DFT-r2SCAN run on ZnSiAsP [#24] finished: orientationally averaged static dielectric constant ε(0) = 11.9, average polar optical phonon energy ħω_po = 44 meV, average phonon energy = 31 meV